DFT results

PET-OMAD-S (machine-learned potential) gives Na4CdTl3 (P-4m2, #115) (-2% biaxial strain parallel to (100)) a strain energy per atom of 3.320 meV/atom and an average in-plane stress (tensile positive) of -1.121 GPa.

r²SCAN+rVV10 predicts that TiMo3S4Se4 (Pmm2, #25) (+3% biaxial strain parallel to (010)) has a strain energy per atom of 23.59 meV/atom and an average in-plane stress (tensile positive) of 6.336 GPa.

DFT-LDA gives Y6ScInN8 (C2/m) (-2.4% uniaxial strain along [001]) a strain energy per atom of 7.438 meV/atom and an applied uniaxial stress (σ > 0 for tension) of -7.310 GPa.

PET-OMAD-S (machine-learned potential) predicts that zinc-blende CdTe (-0.5% biaxial strain parallel to (110)) has a strain energy per atom of 0.330 meV/atom and an average in-plane stress (tensile positive) of -0.315 GPa.

PET-MAD-S 1.6+D3(BJ) (machine-learned potential) predicts that In4Se3S (P3m1, #156) (+1.5% equibiaxial strain in (0001), other strain components zero) has a strain energy per atom of 3.727 meV/atom and an average in-plane stress (tensile positive) of 1.338 GPa.

MACE-MPA-0 (machine-learned potential) gives CdSiO3 (C2/m) (-4.5% biaxial strain in the (100) plane, other dimensions held) a strain energy per atom of 60.12 meV/atom and an average in-plane stress (tensile positive) of -18.49 GPa.

rev-vdW-DF2 predicts that PbWS2Se2 (P2/m, #10) (uniaxial strain ∥ [001]: -1.6%) has a strain energy per atom of 1.320 meV/atom and an applied uniaxial stress (σ > 0 for tension) of -1.220 GPa.

r2SCAN meta-GGA gives Ag2AlInTe4 (I-4, #82) (+1.6% biaxial strain parallel to (001)) a strain energy per atom of 2.110 meV/atom and an average in-plane stress (tensile positive) of 0.650 GPa.

PET-OMat-S (machine-learned potential) predicts that SnSi4C5 (R3m, #160) (uniaxial strain ∥ [1-100]: -1.6%) has a strain energy per atom of 3.528 meV/atom and an applied uniaxial stress (σ > 0 for tension) of -6.047 GPa.

r²SCAN+rVV10 predicts that a sheet of GeBiSbTe4 (-2% equibiaxial in-plane strain) (remark: doubtful: it includes the strain energy of another functional's geometry) has a strain energy per atom of -0.711 meV/atom.

SevenNet-l3i5 (machine-learned potential) gives Li3Cr2Zn3 (P4mm, #99) (+1.5% biaxial strain parallel to (001)) (remark: doubtful: it relaxed to a cell whose proportions differ from the given one's by over 8%) a strain energy per atom of 1.040 meV/atom and an average in-plane stress (tensile positive) of 0.688 GPa.

PET-OMat-S+D3(BJ) (machine-learned potential) gives AlBN2 (P-4m2, #115) (-3.6% equibiaxial strain in (001), other strain components zero) a strain energy per atom of 42.59 meV/atom and an average in-plane stress (tensile positive) of -25.49 GPa.

PET-MAD-S 1.6 (machine-learned potential) predicts that NaInS2 (R-3m, #166) (+2% biaxial strain parallel to (0001)) has a strain energy per atom of 6.627 meV/atom and an average in-plane stress (tensile positive) of 2.466 GPa.

r2SCAN meta-GGA predicts that Cd2HgS3 (I-4m2, #119) (-2% biaxial strain parallel to (001)) has a strain energy per atom of 3.150 meV/atom and an average in-plane stress (tensile positive) of -0.930 GPa.

DFT (PBEsol) predicts that Cd5S3Se2 (R3m) (-1.5% biaxial strain in the (11-20) plane, other dimensions held) (remark: doubtful) has a strain energy per atom of 4.763 meV/atom.

PET-OMat-S (machine-learned potential) predicts that wurtzite GaP (+0.75% biaxial strain parallel to (0001)) has a strain energy per atom of 1.375 meV/atom and an average in-plane stress (tensile positive) of 1.401 GPa.